DFT results

A nanosheet of MoVS4 (uniaxial strain of -1% in the sheet plane, transverse to the shortest primitive vector) was studied in PBEsol, where its electron work function equals 5.98 eV. Within LDA, a nanosheet of WReS4 (uniaxial strain of +1% in the sheet plane, transverse to the shortest primitive vector) is found to have an electron work function of 4.64 eV. A nanosheet of NbW2S6 was studied in PBE, where its electron work function equals 5.82 eV. Within PBEsol, a nanosheet of C (in-plane strain: +1.6%, biaxial) (remark: doubtful) is found to have an electron work function of 4.45 eV. Within PBE, a nanosheet of Ti3S5Te (remark: doubtful) is found to have an electron work function of 5.25 eV. A sheet of TaSSe was studied in PBEsol (remark: doubtful), where its electron work function equals 5.55 eV. Within LDA, a nanosheet of YCl is found to have an electron work function of 4.93 eV. A sheet of AlGaCuS4 was studied in WC (remark: doubtful), where its electron work function equals 6.60 eV. Within PBEsol, a nanosheet of MnPSe3 (remark: not the ground state) is found to have an electron work function of 4.72 eV. A nanosheet of TiPTe3 was studied in PBEsol, where its electron work function equals 4.17 eV. A nanosheet of VHfS2Se2 was studied in LDA, where its electron work function equals 5.78 eV. A nanosheet of Mn2PAsS6 was studied in r²SCAN (remark: doubtful), where its electron work function equals 4.91 eV.